DFT results

SevenNet-l3i5 (machine-learned potential) run on erbium iron silicide (ErFe2Si2) (I4/mmm), +1% (001) biaxial strain finished: V/N = 14.9 A^3/atom
HSE run on Ca4Au (Pm-3m) finished: V/N = 39.9 A^3/atom
PBEsol on HSE06 bands + spin-orbit coupling run on hafnium palladium germanide (HfPdGe) (F-43m) finished: orientation-averaged electron mobility at room temperature = 148.7 cm2/V·s, orientation-averaged mobility of holes at room temperature = 133.3 cm2/V·s
MACE-MPA-0+D3(BJ) (machine-learned potential) run on RbKCaSnO4 (P2/m) finished: ΔHf = -2.18 eV/atom
GGA-PBEsol run on intermetallic VMnIrNi (Pmmm) (remark: doubtful) finished: V/N = 12.0 A^3/atom
MACE-MPA-0 (machine-learned potential) run on Hg4MgSe4Te (Imm2) finished: ΔHf = -0.37 eV/atom
PET-OMat-S (machine-learned potential) run on intermetallic TiPtIn (P63/mmc) finished: incompressibility = 134 GPa
HSE06+BSE run on BNbO4 (F-43m), -1% (001) biaxial strain finished: Eb (lowest direct exciton) = 2.100 eV, photon energy of the first optically allowed exciton resonance = 4.465 eV, n(589 nm) with excitonic effects = 1.765
r2SCAN+D3(BJ) run on lithium ruthenium fluoride (LiRuF6) (P312), +3% (11-20) biaxial strain finished: V/N = 12.1 A^3/atom
AM05 run on bismuth tantalum selenide (BiTaSe4) (I41/a) finished: V/N = 27.0 A^3/atom
MACE-MPA-0+D3(BJ) (machine-learned potential) run on RbK2P (Fm-3m) finished: V/N = 29.7 A^3/atom
r2SCAN+rVV10 run on tin hafnium oxide (SnHfO3) (R3m) finished: electron effective mass = 0.39 m₀
r²SCAN run on intermetallic MgPt2Ga (I4/mmm) finished: a-axis lattice constant = 4.055 angstrom, unit cell dimension c = 7.264 angstrom, mass density = 13.46 g/cc, average nearest-neighbour interatomic distance = 2.722 angstrom
AM05 run on Al2Si2O7 (C2/m) finished: electron effective mass = 0.41 m₀
GGA-PBEsol run on In2GaP2As (C2) finished: computed band gap = 0.51 eV
r²SCAN run on In2Ga2AsP2Sb (P2), at a pressure of 0.5 GPa finished: maximum distance from As to its first-shell neighbors = 2.617 angstrom, ΔV/V0 = -0.764 %